Calculated properties

At the r2SCAN+rVV10 on rescaled PBEsol geometries level, triangular 10-atom Co islands on the (0001) surface of Co (space group P63/mmc) (unreconstructed, one layer high on the crystal's own sites, 6×6 cell, one bounded by A steps (square microfacets) and one by B steps (triangular microfacets)) (remark: not checked against measurements; includes the corners and the periodic images) shows an energy of the A-step island minus the B-step island's of 289 meV and an energy of the A-step island minus the B-step island's (per atomic spacing of perimeter) of 21.6 meV.